Compound & Space group & Case & Functional & Remark & Result \\
\hline
Ca3Si8P14 & P21/c & (010) surface, ending in 3 P over 3 Si & r²SCAN & - & work function 5.2 eV \\
Hf₂N₂S (011) surface & Immm & N-terminated, with Hf beneath & r²SCAN & - & surface energy 1.0 J/m2 \\
BaSiF₆ (barium fluosilicate) & R3̄m & Al_Si defect & r2SCAN with HSE06 band edges & further charges may be stable & zero phonon line (electron capture at charge 0) 7.53 eV; relaxation energy (electron capture at charge 0) 2.50 eV; mean phonon energy (electron capture at charge 0) 59 meV; lower bound on the Huang Rhys factor (electron capture at charge 0) 42.1; classical barrier to nonradiative capture (electron capture at charge 0) 2.54 eV; emission peak if radiative (electron capture at charge 0) 5.04 eV \\
strontium zinc platinum oxide Sr₃ZnPtO₆ & R3̄c & (112̄0) face, terminated by 2 Sr, with 2 O beneath & r²SCAN & - & empty surface states below conduction bottom 0.73 eV; tensile surface stress averaged over directions 1.2 N/m \\